With r2SCAN, we obtain for a (101)-oriented surface of tetragonal Heusler FeRh2Sb (top layer a half layer of Fe, then Rh) a surface energy γ of 1.47 J m⁻².
With r2SCAN, we obtain for the (111) surface of CeSn3 [Pm-3m] (ending in CeSn3 over CeSn3) a surface energy γ of 0.56 J m⁻².
With r2SCAN, we obtain for the (10-2) surface of CuV3O8 [P-1] (ending in O over O) a surface energy γ of 0.40 J m⁻².
With r2SCAN, we obtain for the (001) surface of Hf2NbSb [P4/mmm] (ending in half a plane of Sb over Hf) a surface energy γ of 1.09 J m⁻².
With r2SCAN+rVV10, we obtain for a (001)-oriented surface of PuSb2 [Cmce] (top layer Sb, then Pu) a surface energy γ of 0.87 J m⁻².
Calculations on the (100) surface of ErPt2Si2 [P4/nmm] (ending in ErPt2Si2 over ErPt2Si2) with r2SCAN yield a surface energy γ of 1.42 J m⁻².
With r2SCAN+U, we obtain for a (01-15)-oriented surface of BaCo2P2O8 [R-3] (top layer O, then O) a surface energy γ of 0.72 J m⁻².
Calculations on a (001)-oriented surface of β′-RuTa (top layer a half layer of Ru, then Ta) with r2SCAN yield a surface energy γ of 2.61 J m⁻².
With r2SCAN, we obtain for a (100)-oriented surface of GaAuBa [P2_13] (top layer Ga, then Ba) a surface energy γ of 0.82 J m⁻².
Calculations on the (100) surface of Ba2CrO5 [C2/m] (ending in O over Cr) with r2SCAN yield a surface energy γ of 0.47 J m⁻².
With r2SCAN, we obtain for the (0001) surface of hexagonal InGaO3 [P63/mmc] (ending in half a plane of GaO over O) a surface energy γ of 1.65 J m⁻².
Calculations on a (001)-oriented surface of monoclinic Ga2O3 (top layer O, then Ga) with r2SCAN yield a surface energy γ of 1.35 J m⁻².